Simulation summary

The vacancy–fluorine complex (Va_Zr–F_O) in m-zirconium(IV) oxide was studied in HSE06 (remark: the host may rearrange around F_O–v_Zr(0); F_O–v_Zr can rearrange into a lower defect), where its (0/3−) transition level above the valence band equals 1.80 eV and its (0/3−) transition level below the conduction band equals 3.41 eV.
Within r2SCAN, the (11-20) trigonal CaZn2F6 surface (#162) (outermost layer 2 F, subsurface F) is found to have an E − E_VBM of occupied surface states of 0.38 eV and a directionally averaged tensile surface stress of 0.6 N/m.